Computed values

1. polar orthorhombic HfO2 (space group Pca2_1, orthorhombic), complex of an oxygen vacancy and a scandium substitutional on hafnium: hybrid DFT (HSE06) metastable trap level Et − Ev (−/2−) 5.58 eV, metastable trap depth Ec − Et (−/2−) 0.50 eV, metastable trap level Et − Ev (2−/3−) 5.53 eV, metastable trap depth Ec − Et (2−/3−) 0.56 eV